Computed values

a-InGaZnO4 obtained at a quenching rate of 270 K ps⁻¹, Zn atom (bonded to 4 O at 1.90 to 2.01 Å) (the lower in coupling of 2 such), defect-free, quenched sample 5 by HSE06 on r2SCAN geometries (remark: such values missed their lab check; a learned potential made the glass) -> zinc-67 quadrupolar coupling C_Q -18.4 MHz